Simulation summary

At the GGA-PBEsol level, tetragonal RhNiCu2 (100) in No. 119 (3.6 Å thin film) shows a density of states within about 0.2 eV of the Fermi level of 1.196 states/eV per atom, a spin polarisation near the Fermi level of -37.92 % and a largest spin moment on one atom of 0.479 μB.
According to GGA-PBEsol, the (110) surface of Cs2TaBr6 in Fm-3m (15.1 Å film) has a density of states within about 0.2 eV of the Fermi level of 1.123 states/eV per atom.
At the HSE level, the (001) surface of Sr2TaN3 in C2/c (6.2 Å film) shows an electron affinity of 1.98 eV.
According to PBEsol+DMFT, tetragonal Co4NiIn5 in No. 123 has a largest lasting moment of a d shell in the paramagnet of 0.420 μB, a largest instantaneous moment of a d shell of 1.410 μB and a mass enhancement of the quasiparticles of 1.775.
According to r²SCAN, orthorhombic Ti3In (100) in No. 59 (11.8 Å thin film) has a surface energy of 1.79 J/m².
According to GGA-PBEsol, orthorhombic Ga2BN2P (100) in No. 44 (4.8 Å thin film) has an electron affinity of 4.63 eV.
At the HSE level, tetragonal In2AlAs2Sb (100) in No. 119 (6.5 Å thin film) shows a theoretical band gap of 0.53 eV.
According to r²SCAN, neutral interstitial titanium (Ti(i)) in hexagonal ScTi3 in No. 194 (24-site supercell) has a density of states within about 0.4 eV of the Fermi level of 1.141 states/eV per atom.
According to HSE, the (110) surface of YHf4Co5 in P4/mmm (8.9 Å film) has a net magnetic moment of 0.40 μB per atom.
According to rVV10, a neutral Cu-on-Ni antisite (site 2 of 4) in RhNi4CuAl6 in Amm2 (24-atom cell, from the pure elements) (remark: doubtful: it includes the strain energy of another functional's geometry) has a formation energy of 0.97 eV.
At the HSE level, a (101) surface slab of Ta5Nb2 (roughly 10 Å in thickness, corresponding to a {710} face of the cubic parent) shows a work function of 3.68 eV.
At the GGA-PBEsol level, the (10-11) surface of Ta2Nb5Co6 in R-3m (8.4 Å film) shows a density of states within about 0.2 eV of the Fermi level of 1.353 states/eV per atom.
At the GGA-PBEsol level, a neutral interstitial hydrogen atom (H(i)) in trigonal BaAlP2O8 in No. 164 (pure-element reservoirs, 36-atom supercell) shows a formation energy of -1.50 eV.
At the r²SCAN+D3(BJ)-ATM level, orthorhombic TiV5 (100) in No. 65 (8.6 Å thin film) shows a density of states within about 0.2 eV of the Fermi level of 1.517 states/eV per atom.
According to GGA-PBEsol, the (010) surface of Ba4Ag2O in P21/m (11.7 Å film) has a work function of 2.27 eV.
At the GGA-PBEsol level, neutral tellurium on the copper site (TeCu) (site 2 of 3) in tetragonal Cu6NbWTe8 in No. 115 (pure-element reservoirs, 32-atom supercell) shows a formation energy of 1.78 eV.
According to HSEsol+SOC, the (100) surface of BaZnTiSe4 in P4/nbm (12.2 Å film) (remark: doubtful: it includes the strain energy of another functional's geometry) has a surface energy of 0.23 J/m².
At the PET-OMat-S (machine-learned potential) level, W substituting for Ta in TaCoSi in F-43m (1 in 8) shows a substitution energy of 1.16 eV.
According to SOGGA, vanadium at the zirconium position in tetragonal ZrPdAg in No. 129 (1 in every 8 substituted) has a density of states within about 0.4 eV of the Fermi level of 0.585 states/eV per atom.
According to r²SCAN, YZr2Ga in Cmcm has a formation energy of -0.38 eV per atom.
At the HSE level, orthorhombic FrNa2P in No. 59 shows a theoretical widest gap near the Fermi level of 0.657 eV and a theoretical gap between filled and empty levels of 0.657 eV.
At the HSE level, monoclinic MnGa2O4 in No. 12 (remark: not the ground state) shows a shortest distance between two atoms of 1.890 Å.
According to HSE, Zn substituting for Ni (4-fold site) in Ni5B3 in Fmmm (1 in 20) has a density of states within about 0.4 eV of the Fermi level of 0.311 states/eV per atom.
According to r²SCAN, P substituting for N (site 1 of 7) in ZrTi5NbN7 in Cm (1 in 21) has a substitution energy of 3.66 eV.
According to r²SCAN, a neutral Mg-on-Co antisite in MgCoNi2C in P4/mmm (30-atom cell, from the pure elements) has a formation energy of 1.08 eV.
According to r²SCAN-L, gold at the platinum position (AuPt) in monoclinic ZrTi2PtSi4 in No. 6 (1 in every 4 substituted) (remark: doubtful: it includes the strain energy of another functional's geometry) has a substitution energy of 1.14 eV.
At the SevenNet-0 (machine-learned potential) level, selenium at the nitrogen position (SeN) (next to 3 Nb and 3 Ta) in hexagonal Ta2Nb3CN4 in No. 187 (1 in every 16 substituted) shows a substitution energy of 3.69 eV.
According to GGA-PBEsol, a (001) surface slab of NiCu (~8 Å slab cut parallel to {10-11} of the hexagonal parent structure, with Pt occupying the outermost Cu sites) has a density of states within about 0.2 eV of the Fermi level of 1.420 states/eV per atom, a spin polarisation near the Fermi level of -34.19 % and a largest spin moment on one atom of 0.363 μB.
At the SevenNet-0 (machine-learned potential) level, a neutral vacant zirconium site (VZr) in orthorhombic ZrPdSi in No. 62 (pure-element reservoirs, 24-atom supercell) shows a formation energy of 2.97 eV.
At the SevenNet-0 (machine-learned potential) level, Fe3CoNi12 in Amm2 shows a bulk modulus of 185 GPa.
At the GGA-PBEsol level, the (100) surface of SrB2C2 in I4/mcm (10.8 Å film) shows a surface energy of 2.09 J/m².
At the r²SCAN level, aluminum at the indium position (AlIn) in cubic Ti3InN in No. 221 (1 in every 8 substituted) shows a theoretical gap between filled and empty levels of 0.000 eV.